{"compound": "Li2CoSiO4", "space_group": "#4", "method": "r²SCAN+U", "calculated energy gap [eV]": 3.99}
{"compound": "Cs2AgTaS4", "space_group": "#22", "method": "hybrid DFT (HSE06)", "calculated energy gap [eV]": 3.38}